DFT results

r2SCAN predicts that Ag$_2$Cu$_3$AuI$_8$ (silver copper gold iodide) [C2] has an energy of formation of -0.3 eV/atom.
PBEsol predicts that intermetallic Nb$_5$WMn$_4$ [P4/mmm] has an energy of formation of -0.1 eV/atom.
HSE06 predicts that intermetallic SrYZn$_2$Ga$_2$ [P-3m1] (remark: doubtful: it includes the strain energy of another functional's geometry) has an energy of formation of -0.5 eV/atom.
HSE06 predicts that ordered AlP$_{0.25}$As$_{0.5}$Sb$_{0.25}$ [I-4] has an energy of formation of -0.5 eV/atom.
MACE-MPA-0 (machine-learned potential) gives Ru4Co4Au [I4/mmm] an energy of formation of 0.2 eV/atom.
rev-vdW-DF2 predicts that TaNb$_4$Ti$_2$C$_7$ (tantalum niobium titanium carbide) [R-3m] has an energy of formation of -0.8 eV/atom.
HSE06 gives intermetallic Sc$_4$Ni$_2$ZnGa [R-3m] (remark: doubtful: it includes the strain energy of another functional's geometry) an energy of formation of -0.5 eV/atom.
r2SCAN+D3(BJ) predicts that ordered Hf$_{0.5}$Ti$_{0.5}$PtSe$_3$Te [P1] has an energy of formation of -0.8 eV/atom.
HSE06 gives F$_2$H$_4$K$_3$Sc [P-1] an energy of formation of -1.4 eV/atom.
PET-MAD-S 1.6 (machine-learned potential) gives Mo3PtSe3STe4 [Cm] an energy of formation of -0.5 eV/atom.
r2SCAN+D3(BJ)-ATM+SOC predicts that In$_3$Se$_4$ (indium selenide) [R-3m] (remark: doubtful: it includes the strain energy of another functional's geometry) has an energy of formation of -0.7 eV/atom.
r2SCAN+SOC predicts that AsBaF [Cmcm] (remark: doubtful: it includes the strain energy of another functional's geometry) has an energy of formation of -2.6 eV/atom.